Relaxed structures from a DFT study of Cr on Al's site in Al4Sb3As (P-43m)

They can include metastable forms and reference structures, such as a clean host or a free molecule. Learned potentials proposed many of the starting structures, and made any amorphous part.

A periodic cell (Al23As6CrSb18, charge +3), relaxed in DD-RSH-CAM:
48
Lattice="-6.0351 -6.0351 6.0351 -6.0351 6.0351 6.0351 -6.0351 0 -12.0703" pbc="T T T"
Al -7.479 1.395 -7.48
Sb -8.971 -2.948 -6.064
As -12.06 0.007 -6.034
As -6.016 0.008 -6.042
Sb -9.036 3.012 -6.049
Cr -10.7 -4.606 -4.675
Al -10.619 1.432 -4.594
Al -4.598 1.471 -4.601
Al -7.416 -1.398 -4.548
Sb -15.085 -0.027 -2.981
Sb -9.026 0.016 -3.016
Sb -3.047 -0.002 -3.046
Sb -12.082 2.995 -3.039
Sb -12.074 -2.951 -2.932
Al -10.664 4.595 -1.457
Al -10.59 -1.372 -1.389
Al -4.585 -1.423 -1.434
Al -13.489 1.424 -1.435
Al -7.46 1.459 -1.436
Sb -9.028 -3.002 0.017
As -12.053 0.034 0.032
As -6.018 0.017 -0.009
Sb -9.053 3.023 -0.024
Al -13.503 -1.414 1.419
Al -7.42 -1.415 1.448
Al -4.589 1.442 1.438
Al -7.492 4.601 1.441
Al -10.604 1.477 1.459
Sb -6.039 -3.061 3.031
Sb -12.074 -3.001 3.017
Sb -9.048 -0.006 3.021
Sb -3.024 -0.031 3.006
Sb -12.052 3.017 3.036
Sb -6.053 2.989 2.985
Sb -15.069 0.031 3.055
Al -7.507 -4.637 4.577
Al -10.624 -1.433 4.603
Al -4.635 -1.438 4.59
Al -7.453 1.44 4.595
Al -13.472 1.464 4.625
Al -4.643 4.561 4.576
Sb -9.041 -3.038 6.026
As -12.078 -0.024 6.042
Sb -9.1 2.955 6.024
As -6.101 5.964 5.991
Al -7.472 -1.424 7.447
Al -10.646 1.396 7.481
Al -7.505 4.55 7.455

A periodic cell (Al23As6CrSb18, charge -3), relaxed in DD-RSH-CAM with forces of up to 0.16 eV/Å left:
48
Lattice="-6.0351 -6.0351 6.0351 -6.0351 6.0351 6.0351 -6.0351 0 -12.0703" pbc="T T T"
Sb -9.042 0.025 -9.033
Al -10.578 -1.466 -7.454
Al -7.478 1.546 -7.484
Sb -9.047 -3.034 -5.991
As -12.053 0.001 -6.01
As -6.04 0.04 -6.049
Sb -9.044 3.055 -6.003
Cr -10.664 -4.695 -4.634
Al -7.467 -1.447 -4.618
Al -10.605 1.488 -4.579
Al -4.59 1.46 -4.615
Al -13.485 -1.473 -4.53
Sb -3.029 0.013 -3.053
Sb -12.008 -3.036 -3.01
Sb -6.044 -2.988 -2.996
Sb -15.054 0.008 -2.975
Sb -9.045 -0.007 -3.023
Sb -12.035 3.053 -3.024
Al -4.566 -1.429 -1.453
Al -10.637 -1.437 -1.435
Al -7.483 1.429 -1.448
Al -13.499 1.543 -1.431
Al -10.577 4.628 -1.44
As -0.087 -0.029 -0.074
Sb -9.035 -2.99 0
As -12.062 0.05 0.014
As -6.016 -0.013 -0.002
Sb -9.048 3.021 0.007
Al -1.469 -1.453 1.433
Al -4.563 1.437 1.443
Al -13.507 -1.399 1.498
Al -7.481 -1.418 1.459
Al -10.622 1.469 1.473
Al -7.473 4.596 1.459
Sb -12.059 -3.015 3.023
Sb -6.028 -2.993 3.032
Sb -9.04 0.016 3.04
Sb -6.024 2.998 3.011
Sb -15.045 0.073 3.067
Al -7.505 -4.58 4.573
Al -10.61 -1.429 4.601
Al -13.479 1.438 4.631
Al -7.453 1.445 4.622
Al -4.609 4.578 4.587
Sb -9.038 -2.992 6.053
As -12.033 -0.012 6.078
Sb -9.071 2.995 6.053
Al -10.605 1.424 7.54

A periodic cell (Al23As6CrSb18, charge +2, net moment 1 μB), relaxed in DD-RSH-CAM:
48
Lattice="-6.0351 -6.0351 6.0351 -6.0351 6.0351 6.0351 -6.0351 0 -12.0703" pbc="T T T"
Al -7.495 1.426 -7.483
Sb -9.003 -2.955 -6.048
As -12.071 0.042 -6.024
As -6.034 0.031 -6.028
Sb -9.044 3.025 -6.043
Cr -10.676 -4.662 -4.656
Al -7.451 -1.393 -4.552
Al -10.61 1.472 -4.576
Al -4.591 1.476 -4.579
Sb -12.057 -2.97 -2.965
Sb -15.085 -0.017 -2.999
Sb -9.041 0.029 -3.01
Sb -3.041 -0.002 -3.027
Sb -12.086 3.02 -3.016
Al -10.582 -1.389 -1.409
Al -4.594 -1.435 -1.448
Al -13.503 1.429 -1.441
Al -7.48 1.47 -1.443
Al -10.674 4.605 -1.439
Sb -9.034 -3.022 0.016
As -12.048 0.029 0.017
As -6.037 0.007 -0.014
Sb -9.05 3.043 -0.014
Al -13.499 -1.429 1.415
Al -4.606 1.442 1.434
Al -7.494 4.61 1.444
Al -7.46 -1.412 1.455
Al -10.599 1.479 1.459
Sb -12.071 -2.996 3.031
Sb -6.044 -3.039 3.029
Sb -9.042 0.006 3.023
Sb -3.021 -0.013 3.011
Sb -12.067 3.016 3.015
Sb -6.053 3.004 2.986
Sb -15.026 -0.011 3.092
Al -7.497 -4.622 4.58
Al -10.614 -1.423 4.605
Al -4.644 -1.413 4.6
Al -13.459 1.469 4.638
Al -7.486 1.474 4.591
Al -4.607 4.557 4.565
Sb -9.036 -3.033 6.037
Sb -9.092 2.997 6.028
As -6.098 5.953 5.981
As -12.052 -0.004 6.067
Al -7.465 -1.419 7.455
Al -10.615 1.44 7.497
Al -7.524 4.554 7.464

A periodic cell (Al23As6CrSb18, charge +3, net moment 2 μB), relaxed in DD-RSH-CAM:
48
Lattice="-6.0351 -6.0351 6.0351 -6.0351 6.0351 6.0351 -6.0351 0 -12.0703" pbc="T T T"
Al -7.493 1.427 -7.488
Sb -9.049 3.015 -6.051
Sb -9.003 -2.969 -6.039
As -12.066 0.026 -6.029
As -6.042 0.029 -6.029
Cr -10.673 -4.695 -4.66
Al -7.446 -1.393 -4.55
Al -10.609 1.461 -4.582
Al -4.599 1.476 -4.587
Sb -12.044 -2.989 -2.973
Sb -15.078 -0.027 -3.002
Sb -9.04 0.02 -3.009
Sb -3.048 -0.004 -3.038
Sb -12.084 3.002 -3.019
Al -10.588 -1.389 -1.413
Al -4.587 -1.426 -1.444
Al -13.508 1.427 -1.44
Al -7.47 1.458 -1.444
Al -10.687 4.619 -1.439
Sb -9.035 -3.028 0.015
As -12.054 0.021 0.008
As -6.03 -0.003 -0.014
Sb -9.05 3.027 -0.018
Al -13.503 -1.423 1.405
Al -4.601 1.432 1.426
Al -7.49 4.622 1.437
Al -7.454 -1.41 1.451
Al -10.609 1.466 1.451
Sb -12.076 -3.001 3.026
Sb -6.04 -3.047 3.023
Sb -9.046 -0.004 3.014
Sb -3.017 -0.019 3.01
Sb -12.057 3.006 3.017
Sb -6.057 2.984 2.973
Sb -15.006 -0.022 3.114
Al -7.496 -4.618 4.572
Al -10.617 -1.423 4.604
Al -4.636 -1.418 4.601
Al -13.447 1.472 4.649
Al -7.475 1.458 4.589
Al -4.614 4.559 4.553
Sb -9.037 -3.045 6.032
Sb -9.085 2.972 6.022
As -6.109 5.942 5.959
As -12.044 -0.011 6.067
Al -7.459 -1.423 7.45
Al -10.617 1.43 7.498
Al -7.518 4.564 7.459

A periodic cell (Al23As6CrSb18, charge -3, net moment 4 μB), relaxed in DD-RSH-CAM with forces of up to 0.10 eV/Å left:
48
Lattice="-6.0351 -6.0351 6.0351 -6.0351 6.0351 6.0351 -6.0351 0 -12.0703" pbc="T T T"
Sb -9.022 0.026 -9.072
Al -10.55 -1.443 -7.474
Al -7.464 1.549 -7.513
As -6.03 0.04 -6.071
Sb -9.041 -2.986 -5.994
As -12.055 -0.012 -6.029
Sb -9.058 3.038 -6.02
Cr -10.711 -4.706 -4.688
Al -7.466 -1.423 -4.632
Al -10.615 1.47 -4.586
Al -4.596 1.462 -4.629
Al -13.495 -1.452 -4.522
Sb -3.049 -0.002 -3.07
Sb -12.009 -2.987 -3.009
Sb -6.055 -2.996 -3.003
Sb -15.076 0.014 -2.974
Sb -9.051 -0.002 -3.017
Sb -12.051 3.035 -3.03
Sb -6.021 3.006 -3.014
Al -4.567 -1.455 -1.454
Al -7.489 1.44 -1.453
Al -10.574 4.601 -1.456
Al -10.662 -1.416 -1.423
Al -13.521 1.54 -1.414
Sb -9.038 -2.993 -0.011
As -12.086 0.042 0.04
As -6.029 -0.021 -0.015
Sb -9.056 3 0.013
Al -4.561 1.423 1.411
Al -13.538 -1.426 1.511
Al -7.475 -1.445 1.46
Al -10.632 1.464 1.48
Al -7.481 4.572 1.453
Sb -6.026 -3 3.044
Sb -9.047 -0.001 3.03
Sb -6.027 2.966 2.982
Sb -15.065 0.03 3.06
Al -7.505 -4.629 4.555
Al -10.61 -1.451 4.599
Al -13.505 1.408 4.607
Al -7.465 1.429 4.604
Al -4.625 4.561 4.565
As -6.152 5.928 5.912
Sb -9.022 -3.006 6.038
Sb -9.083 2.968 6.043
As -12.045 -0.02 6.069
Al -7.5 4.563 7.441
Al -10.628 1.419 7.533

A periodic cell (Al23As6CrSb18, charge +1, atomic moments summing to 2.3 μB), relaxed in r2SCAN+rVV10 with forces of up to 0.20 eV/Å left:
48
Lattice="-6.0351 -6.0351 6.0351 -6.0351 6.0351 6.0351 -6.0351 0 -12.0703" pbc="T T T"
Al -7.468 1.44 -7.505
Al -10.648 -1.456 -7.442
Sb -9.056 -3.029 -5.971
As -12.069 0.017 -6.02
As -6.027 0.028 -6.034
Sb -9.027 3.025 -6.049
Cr -10.664 -4.699 -4.679
Al -13.486 -1.463 -4.595
Al -7.462 -1.417 -4.575
Al -10.605 1.464 -4.59
Al -4.589 1.47 -4.588
Sb -11.98 -3.057 -3.057
Sb -15.062 -0.018 -3
Sb -9.041 0.018 -3.021
Sb -3.032 0.005 -3.027
Sb -12.065 3.025 -3.015
Al -10.645 4.623 -1.455
Al -10.577 -1.44 -1.444
Al -4.589 -1.442 -1.444
Al -13.51 1.448 -1.43
Al -7.481 1.464 -1.439
Sb -9.031 -3.019 0.011
As -12.058 -0.005 -0.013
As -6.034 0.001 -0.006
Sb -9.064 3.038 -0.012
Al -13.512 -1.423 1.435
Al -10.613 1.445 1.436
Al -4.594 1.437 1.443
Al -7.491 4.595 1.446
Al -1.483 -1.467 1.47
Al -7.467 -1.437 1.456
Sb -12.074 -3 3.023
Sb -6.025 -3.026 3.029
Sb -9.046 0.006 3.019
Sb -3.038 -0.011 3.036
Sb -15.086 0.063 3.014
Sb -12.056 3.02 3.006
Sb -6.051 3.003 3.002
Al -7.513 -4.57 4.575
Al -10.62 -1.432 4.594
Al -13.478 1.469 4.614
Al -7.487 1.455 4.6
Al -4.586 4.561 4.571
Sb -9.063 -3.013 6.045
Sb -9.072 3.008 6.046
As -6.124 5.959 5.964
As -12.065 -0.002 6.057
Al -10.614 1.43 7.501
